First-principles data

Formula  Theory  Remark  Calculated optical band gap Eg from the Tauc plot [eV]  Index of refraction (n) for 633 nm light
amorphous tantalum titanium germanium oxide (Ta0.76Ti0.14Ge0.1O2.38)  r2SCAN with HSE06's shift  a learned potential made the glass  4.465  2.149